First-principles data

* hexagonal O₄PY: TPSS hole mass (harmonic mean over directions) 3.094 m_e